- Pt5Cu6Zn [#71]: r²SCAN ε_1 at 633 nm -7.3, Im(ε) at 633 nm 22
- LaRuIn [#12]: r²SCAN formation energy -0.48 eV per atom
- Nb3InC [#63]: r²SCAN ε_1 at 633 nm 2.9, Im(ε) at 633 nm 21
- MnAu5Sb [#123]: r²SCAN magnitude of m_s(Mn) with SOC 4.36 μ_B
- K3PdH3 [P42/mnm]: r²SCAN mean atoms-in-molecules (AIM) basin volume for K 22.8 Å³, mean atoms-in-molecules (AIM) basin volume for Pd 38.8 Å³, mean atoms-in-molecules (AIM) basin volume for H 13.7 Å³
- K2NiRh2Se6 [#12]: r2SCAN shifted to the HSE06 gap n (λ = 589 nm, E at 5° to a) 2.16, n (E ∥ b, λ = 589 nm) 2.10, refractive index at 589 nm approximately along c* 2.39
- YMg3Ag2 [#191]: r²SCAN mean atoms-in-molecules (AIM) basin volume for Y 20.6 Å³, mean atoms-in-molecules (AIM) basin volume for Mg 9.6 Å³, mean atoms-in-molecules (AIM) basin volume for Ag 40.2 Å³
- MgSnP14 [Pnma]: r²SCAN V/N 22.5 Å^3/atom
- Au2SnTe2 [#166]: r2SCAN+rVV10 formation energy -0.03 eV per atom
- La4Pt2Ga5 [#10]: r²SCAN absorption cross section per unit volume of a small sphere in water from 400 to 700 nm 21 μm²/μm³, absorption cross section per unit volume of a small sphere in water from 700 to 1350 nm 4.9 μm²/μm³
- Pb2CdO2ICl [#8]: r2SCAN+rVV10 electron effective mass along a direction 8° from [100] 0.35 m0, m_e* along b 0.41 m0, electron effective mass along a direction 8° from the reciprocal axis c* 2.0 m0
- Sr5Ta4O15 [#164]: r²SCAN average Bader charge of Sr 1.65 e, average Bader charge of Ta 2.96 e, average Bader charge of O -1.34 e